Ag2Te (silver telluride) (I4/mmm, no. 139) was studied in PBEsol, where its cell parameter a equals 4.807 Å, its unit-cell parameter c equals 6.200 Å, its ρ equals 7.958 g/cm³ and its average nearest-neighbour interatomic distance equals 2.860 Å. Measurements on Ag2Te (hessite, P21/c) find a density of 8.5 g/cm³.
Sc4Ga3AlN8 (scandium gallium aluminum nitride) (P-4, no. 81) was studied in PET-MAD-S 1.6 (machine-learned potential), where its VRH shear modulus G equals 62.54 GPa, its Young's modulus (Voigt–Reuss–Hill average) equals 166.3 GPa, its single-crystal elastic constant C11 equals 213.2 GPa, its single-crystal elastic constant C12 equals 139.4 GPa, its single-crystal elastic constant C13 equals 138.7 GPa and its single-crystal elastic constant C33 equals 208.1 GPa.
Ru (P = 2.5 GPa) was studied in MS2, where its near-Fermi-level density of states (DOS, window half-width ≈ 0.2 eV) equals 0.772 states/eV per atom and its average Fermi velocity equals 6.676 10⁵ m/s.
Within revPBE+D3(BJ), wurtzite GaP (lattice parameters set to AlP values) is found to have a single-crystal elastic constant C33 of 201.5 GPa and a single-crystal elastic constant C44 of 39.46 GPa.